Calculated properties

Ta5Ru (space group Cmmm, #65) / r2SCAN / density of states within about 0.2 eV of the Fermi level 0.772 states/eV per atom
Hf4CoBi2 (space group I4/mcm, #140), (101) facet, slab thickness = 11.5 Å / r2SCAN+rVV10 / density of states within about 0.2 eV of the Fermi level 0.757 states/eV per atom
La3GeS2 (space group P-3m1), (11-20) surface, 4.2 Å film / PBEsol (remark: doubtful) / density of states within about 0.2 eV of the Fermi level 0.473 states/eV per atom
ScTi2Zn6 (space group P6/mmm), (10-10) surface, 6.4 Å film / PBEsol / density of states within about 0.2 eV of the Fermi level 1.165 states/eV per atom
PdIn4 (space group P4/nbm), (101) surface, 8.5 Å film / rMS-RPBEl / density of states within about 0.2 eV of the Fermi level 0.480 states/eV per atom
CaIrNiP2 (space group I-4m2, #119) / HSE06 / density of states within about 0.2 eV of the Fermi level 0.373 states/eV per atom
SrCoZnP (space group P4/nmm, #129), (101) facet, slab thickness = 3.5 Å / HSEsol (remark: doubtful) / density of states within about 0.2 eV of the Fermi level 0.322 states/eV per atom
Mn2CoO6 (space group P-31m, #162) / rev-vdW-DF2+SOC (remark: doubtful: the run may have ended in a false, metastable or unconverged electronic or spin state) / density of states within about 0.2 eV of the Fermi level 0.391 states/eV per atom
ZrTi2V2N5 (space group I4/mmm), (001) surface, 10.6 Å film / r2SCAN / density of states within about 0.2 eV of the Fermi level 0.648 states/eV per atom
Pd2AuIn2 (space group P4/mbm, #127) / WC / density of states within about 0.2 eV of the Fermi level 0.329 states/eV per atom
Ti2IrSi2 (space group P4/mbm, #127), (100) facet, slab thickness = 6.1 Å / HSE06 / density of states within about 0.2 eV of the Fermi level 0.545 states/eV per atom
V4W5 (space group I4/mmm, #139), (110) facet, slab thickness = 13.0 Å / r2SCAN / density of states within about 0.2 eV of the Fermi level 0.806 states/eV per atom
TiPdGe (space group P63mc, #186) / r2SCAN+rVV10 / density of states within about 0.2 eV of the Fermi level 0.364 states/eV per atom
Sc4Ir2Si (space group R-3m, #166) / vdW-DF-cx / density of states within about 0.2 eV of the Fermi level 0.485 states/eV per atom
LaCuGa3 (space group I4mm, #107) / LDA / density of states within about 0.2 eV of the Fermi level 0.288 states/eV per atom
VSe5 (space group Cmcm, #63), ultrathin sheet, N = 2 layers / MS-B86bl (remark: doubtful: the k-mesh, or the interpolation on it, may be too coarse) / density of states within about 0.2 eV of the Fermi level 0.091 states/eV per atom
SrAgCu2Sb2 (space group P-3m1, #164), (10-10) facet, slab thickness = 7.6 Å / r2SCAN / density of states within about 0.2 eV of the Fermi level 0.421 states/eV per atom
Ta4W (space group I4/m, #87), (100) facet, slab thickness = 10.9 Å / GAM / density of states within about 0.2 eV of the Fermi level 0.997 states/eV per atom
Zr4TiZn (space group P4/mmm), (110) surface, 8.7 Å film / SG4 / density of states within about 0.2 eV of the Fermi level 1.523 states/eV per atom
PdNiCu2 (space group R-3m), (10-10) surface, 6.7 Å film / HISS / density of states within about 0.2 eV of the Fermi level 0.225 states/eV per atom / spin polarisation near the Fermi level -3.95 % / largest spin moment on one atom 0.993 μB
Pd3Se (space group Cmcm), (110) surface, 13.6 Å film / HISS / density of states within about 0.2 eV of the Fermi level 0.364 states/eV per atom
MgHfIr2 (space group Fm-3m, #225), (110) facet, slab thickness = 11.2 Å / PBEsol (remark: doubtful) / density of states within about 0.2 eV of the Fermi level 0.502 states/eV per atom
VMo4 (space group C2/m, #12), (100) facet, slab thickness = 12.6 Å / PBEsol / density of states within about 0.2 eV of the Fermi level 0.721 states/eV per atom
Sc2Pd2Sn (space group P4/mbm, #127) / MS1 / density of states within about 0.2 eV of the Fermi level 0.505 states/eV per atom